DFT results

Q: What does r²SCAN give for LaSbP2(010) (Cm) (thickness t = 15.9 Å)?
A: The avg. NN distance rNN is 2.633 Å and the height difference between the highest and lowest nuclei in the film is 14.50 Å.

Task: estimate the GGA-PBEsol result for the (110) surface of NpS (Fm-3m) (9.6 Å film).
Answer: avg. NN distance rNN 2.678 Å, height difference between the highest and lowest nuclei in the film 7.802 Å and minimum distance between any two atoms 2.631 Å

Q: What does r²SCAN give for In2CuNiPd(11-20) (P3m1) (thickness t = 8.6 Å)?
A: The avg. NN distance rNN is 2.544 Å, the height difference between the highest and lowest nuclei in the film is 6.944 Å and the minimum distance between any two atoms is 2.491 Å.

Task: estimate the r²SCAN result for NbRb2F2Br4(110) (C2/m) (thickness t = 11.9 Å).
Answer: avg. NN distance rNN 2.472 Å, height difference between the highest and lowest nuclei in the film 9.689 Å and minimum distance between any two atoms 1.919 Å